crystal  space group  case  method  remark  result
MgY2(001) slab  Cmcm, orthorhombic  10.8 Å film  r²SCAN  -  surface energy σ 1.0 J m-2
Pd5InGe  P4/mmm, tetragonal  neutral Pd on the In site (PdIn), 28-atom cell  r²SCAN  -  near-Fermi-level density of states (DOS, window half-width ≈ 0.4 eV) 0.438 states/eV per atom
ordered WSSe0.5Te0.5  P3m1, trigonal  neutral S vacancy defect (VS) (site 3 of 4), 36-atom cell  r2SCAN+rVV10  -  theoretical energy separation between the highest filled and lowest empty states 0.000 eV
NiAs-type SnCu  P63/mmc, hexagonal  Pt incorporated on the Cu sublattice (PtCu), 1 in 16  r²SCAN  -  near-Fermi-level density of states (DOS, window half-width ≈ 0.4 eV) 0.299 states/eV per atom
NbInS2(11-20) slab  P-6m2, hexagonal  8.2 Å film  HSE12s  -  near-Fermi-level density of states (DOS, window half-width ≈ 0.2 eV) 0.352 states/eV per atom
Mn2FeGeN  I4/mcm, tetragonal  Sn incorporated on the Ge sublattice (SnGe), 1 in 8  HSE  -  total magnetization of the cell 64 Bohr magnetons; maximum atom-resolved spin moment 2.909 Bohr magnetons
Zr2TiPd5  I4/mmm, tetragonal  -  r²SCAN  -  average volume per atom 17 Å3/atom
Sr3Au4Al2  C2/m  -  r2SCAN+SOC  -  near-Fermi-level density of states (DOS, window half-width ≈ 0.4 eV) 0.500 states/eV per atom
ordered Cs0.4Li0.6Br  C2/m, monoclinic  Te incorporated on the Br sublattice (TeBr) (4-fold site), 1 in 15  PET-OMat-S+D3(BJ) (machine-learned potential)  -  ΔE_sub 3.2 eV
CaAu7  Fm-3m, cubic  neutral Ca vacancy defect (VCa), 32-atom cell, Au-rich  HSE  doubtful: it includes the strain energy of another functional's geometry  formation energy E_f 0.3 eV
CaPt3PdB  P6/mmm, hexagonal  -  GGA-PBEsol  -  near-Fermi-level density of states (DOS, window half-width ≈ 0.4 eV) 0.465 states/eV per atom; G_Hill 63.48 GPa; VRH Young's modulus 169.7 GPa; c11 261.0 GPa; c12 128.9 GPa; c13 117.8 GPa
ordered Sn0.3Ge0.6Si0.1  Cm, monoclinic  Sb incorporated on the Sn sublattice (SbSn) (site 1 of 3), 1 in 9  GGA-PBEsol  -  ΔE_sub 0.6 eV